Task: estimate the vdW-DF-C09 result for cubic perovskite SnPbO₃ [Pm3̄m] (-1% uniaxial strain along [001]) (remark: doubtful).
Answer: directional harmonic mean hole mass ⟨1/mh*⟩⁻¹ 1.488 m_0

Q: What does r²SCAN+D3(BJ) give for Ta₂O₅ [Pmmn] (-1.5% biaxial strain in the (100) plane, other dimensions held)?
A: The directional harmonic mean hole mass ⟨1/mh*⟩⁻¹ is 2.109 m_0.

Q: What does GGA-PBE give for NaLaHf2O6 [Amm2] (at 2 GPa)?
A: The directional harmonic mean hole mass ⟨1/mh*⟩⁻¹ is 1.436 m_0.

Q: What does LDA give for ordered In₀.₇₅Ga₀.₂₅P [Amm2] (+1.5% biaxial strain in the (001) plane)?
A: The directional harmonic mean hole mass ⟨1/mh*⟩⁻¹ is 0.135 m_0, the strain energy Es is 3.317 meV atom⁻¹ and the mean in-plane normal stress in the tension-positive convention is 1.480 GPa.